Simulation summary

With r²SCAN, we obtain for L21 Zr2TiAl a bulk modulus K of 104 GPa.